{"formula": "alpha-Si₃N₄", "case": "Al_Si, Wyckoff 6c, x = 0.09, y = 0.83, z = 0.29", "xc": "HSE06", "remark": "further charges may be stable", "(-/0) level relative to the valence band maximum [eV]": 0.74, "(-/0) level's depth below the conduction band minimum [eV]": 5.39}
{"formula": "Si-I", "case": "Niᵢ, at the allowed chemical potentials that minimize its formation energy", "xc": "r2SCAN with HSE06 band edges", "remark": "further charges may be stable", "E_form at the VBM (q = +3) [eV]": 2.77, "E_form at the VBM (q = +2) [eV]": 2.03, "E_form at the VBM (q = 0) [eV]": 1.91, "E_form at the VBM (q = -1) [eV]": 3.42}
{"formula": "Y10RhAl3", "sg": "P63/mmc", "case": "(0001) surface, ending in half a plane of Y over 3 Y", "xc": "r²SCAN", "surface energy γ [J m⁻²]": 1.23}
{"formula": "Pt₀.₈₆₇Ag₀.₁₃₃S", "sg": "P4₂/mmc, No. 131", "case": "random-alloy phase", "xc": "r²SCAN", "⟨d_NN(Pt–S)⟩ [Å]": 2.33, "⟨d_NN(Ag–S)⟩ [Å]": 2.45}
{"formula": "chalcopyrite AlAgS₂", "case": "(102) face, terminated by S over Ag₂Al₂S₂", "xc": "r²SCAN", "shift of the outer S atoms toward the vacuum, relative to the slab midplane [Å]": 0.36}
{"formula": "AgAl3As2Se2", "sg": "P-4m2", "case": "C on As's site", "xc": "r2SCAN with HSE06 band edges", "(-/0) level relative to the valence band maximum [eV]": 0.14, "(-/0) level's depth below the conduction band minimum [eV]": 1.92}
{"formula": "cubic AlN", "sg": "Fm3̄m, No. 225", "case": "N_Al", "xc": "DD-RSH-CAM", "(3-/2-) level relative to the valence band maximum [eV]": 3.27, "(3-/2-) level's depth below the conduction band minimum [eV]": 3.51, "(4-/3-) level relative to the valence band maximum [eV]": 4.61, "(4-/3-) level's depth below the conduction band minimum [eV]": 2.17}
{"formula": "barytocalcite BaCaC₂O₆", "case": "Tb_Ca", "xc": "r2SCAN with HSE06 band edges", "number of unpaired electrons outside 4f shells in charge state +1": 0.00, "number of unpaired electrons outside 4f shells in charge state -1": 0.00, "number of unpaired electrons outside 4f shells in charge state -2": 1, "number of unpaired electrons outside 4f shells in charge state -3": 0.00}